LuCu2As2 (P-3m1) by HSEsol → electronic density of states near the Fermi level (within about 0.2 eV) 0.323 states/eV per atom
Hf4Ni3 (P6/mmm) by PBEsol → electronic density of states near the Fermi level (within about 0.2 eV) 0.739 states/eV per atom, Hill shear modulus 67.85 GPa, VRH-averaged elastic modulus E 177.6 GPa, second-order elastic constant C11 281.5 GPa, second-order elastic constant C12 104.8 GPa, second-order elastic constant C13 91.05 GPa
MnRhCoSi (F-43m), biaxially strained by -1% in the (001) plane by LDA → electronic density of states near the Fermi level (within about 0.2 eV) 0.443 states/eV per atom, Fermi velocity averaged over the Fermi surface 4.075 10⁵ m/s, spin polarization near the Fermi level 19.93 %, max. atomic spin moment m_s 3.125 Bohr magnetons, magnetocrystalline anisotropy energy E_MCA (positive favors an easy axis) 0.045 meV per atom, magneto-crystalline anisotropy energy (MAE) per volume (positive values favour an easy axis) 0.604 MJ/m³
Rb2CuNiCl6 (P-3m1) by WC → electronic density of states near the Fermi level (within about 0.2 eV) 0.426 states/eV per atom, spin polarization near the Fermi level 90.81 %, max. atomic spin moment m_s 1.370 Bohr magnetons
selenium (Pm-3m) by vdW-DF3-opt1 → electronic density of states near the Fermi level (within about 0.2 eV) 0.511 states/eV per atom, Fermi velocity averaged over the Fermi surface 15.48 10⁵ m/s
GaAl3AsSb3 (P3m1), biaxially strained by +1% in the (10-10) plane by r2SCAN-L (remark: doubtful: the k-mesh, or the interpolation on it, may be too coarse) → electronic density of states near the Fermi level (within about 0.2 eV) 0.025 states/eV per atom
TaWMo4CuIr (Pmm2) by LDA (remark: doubtful: the average over energy may be far from the value at the Fermi level itself, and can even change the other way) → electronic density of states near the Fermi level (within about 0.2 eV) 1.135 states/eV per atom
LaGa2Si2 (P-3m1), with the lattice vectors of LaAl2Si2 by MS2 → electronic density of states near the Fermi level (within about 0.2 eV) 0.447 states/eV per atom
Pd5Cu3 (P4/mmm), under +1.5% shear between [100] and [001] by WC → electronic density of states near the Fermi level (within about 0.2 eV) 1.146 states/eV per atom
Ti2AlC MAX phase (P63/mmc), +1.5% biaxial strain in the (10-10) plane by AM05 → electronic density of states near the Fermi level (within about 0.2 eV) 0.352 states/eV per atom
NbW4V5 (P4/mmm) by HSE06 (remark: doubtful) → electronic density of states near the Fermi level (within about 0.2 eV) 0.817 states/eV per atom
V3C (Cmcm) by mBEEF → electronic density of states near the Fermi level (within about 0.2 eV) 0.497 states/eV per atom
VCu (P4/mmm) by PBEsol → electronic density of states near the Fermi level (within about 0.2 eV) 1.175 states/eV per atom, Fermi velocity averaged over the Fermi surface 3.873 10⁵ m/s
Hf3IrPdIn3 (P-6), with the lattice vectors of Ti3IrPdIn3 by r²SCAN → electronic density of states near the Fermi level (within about 0.2 eV) 0.437 states/eV per atom
FeAl4 (I4/m) by HSE06 → electronic density of states near the Fermi level (within about 0.2 eV) 0.334 states/eV per atom
Co5Si (Cmmm) by PBEsol → electronic density of states near the Fermi level (within about 0.2 eV) 1.216 states/eV per atom, spin polarization near the Fermi level -36.89 %, max. atomic spin moment m_s 1.249 Bohr magnetons, magnetocrystalline anisotropy energy E_MCA (positive favors an easy axis) -0.004 meV per atom, magneto-crystalline anisotropy energy (MAE) per volume (positive values favour an easy axis) -0.055 MJ/m³, orbital part of the moment on the most strongly magnetic element 0.046 Bohr magnetons
Au6Cd (R-3) by PBEsol → electronic density of states near the Fermi level (within about 0.2 eV) 0.270 states/eV per atom
Mo3Ru3AgAl (Pmm2) by r2SCAN+rVV10 → electronic density of states near the Fermi level (within about 0.2 eV) 0.896 states/eV per atom
Co3Pt3Cu (Cm) by r²SCAN → electronic density of states near the Fermi level (within about 0.2 eV) 0.730 states/eV per atom, spin polarization near the Fermi level -59.92 %, max. atomic spin moment m_s 2.087 Bohr magnetons
Zr2Te (P6_3/mmc), with the lattice vectors of Ti2Te by LDA (VWN) → electronic density of states near the Fermi level (within about 0.2 eV) 0.441 states/eV per atom
TiPt2Al5 (I4/mmm) by HSE06 → electronic density of states near the Fermi level (within about 0.2 eV) 0.263 states/eV per atom, Hill shear modulus 76.50 GPa, VRH-averaged elastic modulus E 193.1 GPa, second-order elastic constant C11 228.4 GPa, second-order elastic constant C12 69.67 GPa, second-order elastic constant C13 94.64 GPa
RuSe4 (C2/m), +3% biaxial strain in the (001) plane, other dimensions held by rev-vdW-DF2 → electronic density of states near the Fermi level (within about 0.2 eV) 0.305 states/eV per atom, strain energy 18.29 meV per atom, average in-plane stress (tensile positive) 4.399 GPa
Sc3HfN4 (Cmmm), uniaxial strain ε = -3% along [001] by LDA → electronic density of states near the Fermi level (within about 0.2 eV) 0.142 states/eV per atom
HfTaSi (P-62m) by PBEsol → electronic density of states near the Fermi level (within about 0.2 eV) 0.907 states/eV per atom